DFT results

compound, system, theory, remark, "average site energy over all O sites, referenced to the lowest-energy configuration found, q = +2, local relaxation only [eV]", "width (σ) of the energy distribution over all O sites, q = +2, each only locally relaxed [eV]"
an O vacancy in amorphous InGaZnO4 of low density (4.75 g/cm³), 168-atom sample no. 3, DFT (r2SCAN), a learned potential made the glass; not checked against measurements, 1.97, 0.80
an O vacancy in amorphous Ga-Zn oxide (Ga:Zn = 1:1), 162-atom sample no. 3, DFT (r2SCAN), a learned potential made the glass; not checked against measurements, 1.89, 0.77